Calculated properties

an isolated pair of neutral Ni and Te atoms, lowest electronic state found, head-on collision, by centre-of-mass energy by scalar-relativistic ωB97M-V (remark: not checked against measurements) → distance of closest approach at 1 eV 1.801 angstrom, distance of closest approach at 3 eV 1.717 angstrom, distance of closest approach at 10 eV 1.556 angstrom, distance of closest approach at 30 eV 1.351 angstrom, distance of closest approach at 100 eV 1.093 angstrom, distance of closest approach at 300 eV 0.867 angstrom